Ca2Cu4GaSi3 (P-4m2) was studied in r2SCAN, where its absorptive part of the interband relative permittivity at 3 eV equals 7.8 and its absorptive part of the interband relative permittivity at 5 eV equals 7.8. Within r2SCAN+rVV10 shifted to the HSE06 gap, C12H18ClNO2 (P21) is found to have a RI at 589 nm (vibration direction 35° from a) of 1.60, a refractive index for 589 nm light polarised parallel to the b-axis of 1.71 and a RI at 589 nm (20° from the c axis) of 1.74. Within r2SCAN, Zr5Al (P-62m) is found to have a ρλ along the worst axis of 23.7 ×10⁻¹⁶ Ω m². Within r2SCAN, RuRh3Zn2 (P4/mmm) is found to have a mean atoms-in-molecules (AIM) charge on Ru of 0.21 e, a mean atoms-in-molecules (AIM) charge on Rh of -0.35 e and a mean atoms-in-molecules (AIM) charge on Zn of 0.41 e.